compound & space group & system & theory & result \\
\hline
sodium gallate(010) surface & Pna2$_1$ & slab thickness = 7.2 Å & HSE03 & theoretical electronic band gap 3.8 eV \\
Bi2 Rb1 & Fd$\bar{3}$m & Pb-for-Bi substitution, 1-in-16 replacement & PET-OMAD-S (machine-learned potential) & ΔE$_{sub}$ 0.2 eV \\
Pd5Al6 & C2/m & (110) surface, 11.0 Å film & r2SCAN meta-GGA & avg. NN distance r$_{NN}$ 2.521 Å; z$_{max}$ − z$_{min}$ of the slab's atomic positions 9.813 Å; closest atom–atom distance 2.467 Å \\
Al4 Co1 Ni1 Ru2(100) surface & I4/mmm & slab thickness = 6.2 Å & DFT (PBEsol) & WF 4.9 eV \\